formula, symmetry, functional, atomic volume [A^3/atom]
cadmium magnesium oxide (CdMg5O6), "Cm, #8", GGA-PBEsol, 12.6